First-principles data

Li2SnO3 (Cmc21), (100) surface, 5.0 Å film by HSE06@PBE => ionization energy 7.51 eV
anticotunnite cesium sulfide(010), 13.2 Å film by HSE06 hybrid DFT => ionization energy 3.19 eV
RbK2H2F (I4/mmm), (110) surface, 8.4 Å film by HSE06 hybrid DFT => ionization energy 4.28 eV
InAlPSb (Cc), (010) surface, 4.2 Å film by TASK => ionization energy 5.60 eV
DyVO4 (I41/amd), (110) surface, 5.0 Å film by r2SCAN meta-GGA => ionization energy 6.76 eV
HgAsP(11-20) (No. 160), 5.1 Å film by HSE06 hybrid DFT => ionization energy 4.70 eV
BaMnAs2O8(110) (No. 12), 8.9 Å film by HSE06 hybrid DFT (remark: not the ground state) => ionization energy 7.78 eV
YO2(010) (No. 12), 5.6 Å film by DFT (PBEsol) => ionization energy 3.77 eV
CuSnSbSe3(110) (No. 11), 10.7 Å film by HSE06 hybrid DFT => ionization energy 5.16 eV
Tl2Cu2HfS4 (C2/m), (010) surface, 7.4 Å film by DFT (PBEsol) => ionization energy 5.08 eV
Ga3NPSb(11-20) (No. 156), 3.7 Å film by DFT (PBEsol) => ionization energy 5.39 eV
Ca2SF2, (11-20)-oriented film, about 10 Å thick (on the ordered crystal's own axes) by HSE06 hybrid DFT => ionization energy 5.23 eV